First-principles data

1. 4H-SiC, Va_Si–P_Si center, 4H polytype, charge 0, spin 3/2, on the hexagonal site of Si and the quasi-cubic site of Si, about Cs symmetry, nucleus: C with 1 P at 1.75 Å and 2 Si at 1.86 Å, 3.4 Å from the atom with the most spin: r²SCAN on HSE06 geometries (remark: in a test radical the isotropic part was over 25% off the all-electron value) ¹³C Fermi contact term a 48.4 MHz, axial component b of the carbon-13 hyperfine tensor (A∥ = a + 2b) 12.3 MHz